crystal	space group	case	functional	result	lab value
triclinic SSbSeTl	P$\bar{1}$	(0 1 0) slab	r2SCAN+rVV10	IP 4.79 eV	-
HgZn2Sb3	P21/c	-	r²SCAN	mean atomic volume 27.4 Å3/atom	-
orthorhombic OV	Cmcm	-	r2SCAN+U	magnetic moment per atom 0.00 μB/atom	-
orthorhombic H$_{2}$Ta$_{3}$	Cccm	-	r2SCAN+rVV10	shear modulus 68 GPa; Young's modulus E 186 GPa	-
tetragonal AlBe$_{2}$CuTe$_{4}$	I$\bar{4}$	-	HSE	calculated min. direct gap 2.41 eV; calculated fundamental gap including spin–orbit effects 2.14 eV	-
tetragonal Hf$_{2}$Ni	I4/mcm	(1 1 0) slab, spin-paired calculation	r²SCAN	E$_{surf}$ 2.21 J/m2	-
CaAs2O6	P-31m	-	r²SCAN	formation energy -1.94 eV per atom	-
KSr2P	R-3m	-	r²SCAN	density 2.03 g/cc; signed distance to the hull of all other phases (positive above) 50 meV/atom; cohesive energy 2.70 eV per atom; density of states at the Fermi level 0.53 per eV per atom	-
triclinic F$_{6}$NOSb	P$\bar{1}$	-	r2SCAN+rVV10	shear modulus 11 GPa; Young's modulus E 29 GPa	-
sulvanite-type Cu$_{3}$Te$_{4}$V	P$\bar{4}$3m	temperature: 300, mass of: V, mass: 180.9	Boltzmann equation in r2SCAN, with V's mass set to 180.9	off-diagonal share of the phonon thermal conductivity at 300 K from r2SCAN Boltzmann transport with one atomic species assigned a different mass 0.82 %; Γ$_{4ph}$/Γ$_{total}$ of heat-carrying phonons at 300 K (r2SCAN, BTE, mass of one element changed) 9.0 %; phonon mean free path at 50% cumulative lattice thermal conductivity at 300 K (BTE, r2SCAN, one element's mass changed) 107.9 nm; lattice thermal conductivity along the a axis at 300 K from the Boltzmann transport equation in r2SCAN with the atomic mass of one element changed 5.81 W/(m K); κ$_{l}$,b (300 K, BTE, r2SCAN, mass substitution on one element) 5.81 W/(m K); lattice thermal conductivity along the c axis at 300 K (BTE, r2SCAN, one element's mass modified) 5.81 W/(m K)	-
hexagonal BaHfS$_{3}$	P6$_{3}$/mmc	-	r²SCAN	density 5.41 g/cc; signed distance to the hull of all other phases (positive above) 33 meV/atom; cohesive energy 5.56 eV per atom	-
tetragonal Sb$_{4}$Sc$_{5}$Se	I4/m	-	r²SCAN	density 5.37 g/cc; signed distance to the hull of all other phases (positive above) 7 meV/atom; density of states at the Fermi level 0.26 per eV per atom	-
Li2PbTeO6	R3	-	r2SCAN+rVV10	density 6.84 g/cc; signed distance to the hull of all other phases (positive above) -2 meV/atom; cohesive energy 4.11 eV per atom	-
monoclinic CoIrSb$_{6}$	C2/m	-	r²SCAN	B$_{0}$ 99 GPa	-
rhombohedral Cu$_{4}$Ge$_{3}$Li$_{7}$MgSi	R3m	-	r2SCAN+rVV10	mean atomic volume 13.0 Å3/atom	-
rhombohedral Cr$_{2}$O$_{3}$	R$\bar{3}$c	gap: own, wavelength: 193, thickness: 500	r2SCAN with independent particles and r2SCAN's gap, at long wavelengths	n(0) (IPA) 2.56; independent-particle birefringence Δn in the long-wavelength limit 0.052	refractive index = 2.5 (at 671 nm)
Fe5O8	P43212	-	r2SCAN+U	formation energy -1.56 eV per atom	-
monoclinic NiP$_{4}$Pt	P2$_{1}$/c	-	r2SCAN+rVV10	formation energy -0.60 eV per atom	-
tetragonal CuGaHgTe$_{4}$Zn	I$\bar{4}$	-	HSE	magnetic moment per atom 0.00 μB/atom	-
trigonal Co$_{2}$Fe$_{7}$	P$\bar{3}$m1	(11$\bar{2}$1) slab	r²SCAN	E$_{surf}$ 2.79 J/m2	-
tetragonal As$_{2}$GeZn	P$\bar{4}$2c	(2 1 1) slab	r2SCAN+rVV10	E$_{surf}$ 0.90 J/m2	-
cubic AsGa$_{4}$Sb$_{3}$	P$\bar{4}$3m	-	r2SCAN+rVV10	density 5.55 g/cc; signed distance to the hull of all other phases (positive above) 24 meV/atom; cohesive energy 3.19 eV per atom	-
TiNbVO6	Cm	-	HSE	calculated min. direct gap 2.25 eV	-
monoclinic AlF$_{2}$H	Cc	-	r²SCAN	formation energy -2.57 eV per atom	-
triclinic GeO$_{3}$Zn	P1	-	r²SCAN	density 6.48 g/cc; signed distance to the hull of all other phases (positive above) 175 meV/atom; cohesive energy 4.37 eV per atom	-
kesterite-type Cu$_{2}$SiTe$_{4}$Zn	-	temperature: 300	derived from AMSET without the carriers' screening of phonons (r2SCAN's bands fitted to HSE06's, with spin-orbit coupling), and from the phonons' Boltzmann equation (r2SCAN)	figure of merit zT at 600 K and optimal hole doping, with κ$_{l}$ scaled from its 300 K value 0.39	-
AlSbO4	Cmmm	temperature: 300	Boltzmann equation in PET-MAD, on a structure that the potential relaxed and DFT didn't	MLIP-BTE fraction of phonon thermal conductivity arising from intermode tunneling at 300 K 0.63 %; relative contribution of four-phonon processes to the scattering of heat-carrying modes at 300 K, from the Boltzmann transport equation with a machine-learned potential 2.6 %; phonon mean free path at 50% cumulative lattice thermal conductivity at 300 K (BTE, machine-learning potential) 64.8 nm; lattice thermal conductivity κ$_{a}$ at 300 K (Boltzmann transport, ML potential) 45.07 W/(m K); MLIP-based phonon thermal conductivity in the b direction at 300 K from Boltzmann transport theory 25.99 W/(m K); κ$_{L}$ along c at 300 K (MLIP-BTE) 53.31 W/(m K)	-
monoclinic BS	C2/m	-	HSE	calculated min. direct gap 3.41 eV	-
MgZn4InAlO8	R3m	-	r²SCAN	B$_{0}$ 160 GPa	-
monoclinic F$_{3}$Li$_{7}$O$_{6}$V$_{2}$	C2/m	-	r2SCAN+U	formation energy -2.70 eV per atom	-
BaPb7Sn7TeO24	R3	temperature: 300	Boltzmann equation in PET-MAD, on a structure that the potential relaxed and DFT didn't	isotropic average of the lattice thermal conductivity κ$_{l}$ at 300 K from MLP-based BTE calculations 1.71 W/(m K); κ$_{ph}$ at 300 K along the most thermally conductive direction, from the BTE using a machine learning potential (MLP) 2.24 W/(m K); Boltzmann-transport lattice thermal conductivity κ$_{l}$ along the poorest-conducting direction at 300 K from a machine-learned force field 0.64 W/(m K); highest-to-lowest directional ratio of lattice thermal conductivity κ$_{l}$ at 300 K obtained by solving the BTE with a machine learning potential (MLP) 3.52; mean phonon thermal conductivity κ$_{ph}$ at 300 K for isotopically pure material (Boltzmann transport, machine-learned force field) 1.71 W/(m K); mean frequency-normalised phonon linewidth at 300 K from MLIP-based Boltzmann transport 2.48 %	-
monoclinic Na$_{2}$P$_{3}$Pd$_{5}$	C2/c	(0 2 1) slab	r²SCAN	vacuum work function 3.43 eV	-